Computed values

1. a-Al-Si-O (cation ratio Al:Si = 50:50): HSE06 (remark: a learned potential made the glass) computed gap with tail states 5.655 eV